Al3As2Sb [P3m1], (11-20) surface, 6.2 Å film
functional: HSE
calculated minimum direct band gap: 0.838 eV

ScTaMo4 [F-43m], W substituting for Mo, 6.25% W
functional: GGA-PBE
cell length a: 7.505 Å
average distance from the dopant site to its 6 nearest neighbors: 2.663 Å
relative change in mean atomic volume: 0.140 %

3R-molybdenum diselenide, 2D sheet, 2 layers
functional: r²SCAN+rVV10
energy of cleavage: 0.37 J m⁻²

(100) TaW2Mo2 surface [C2/m, #12], 6.5 Å film
functional: LDA
work function φ: 4.11 eV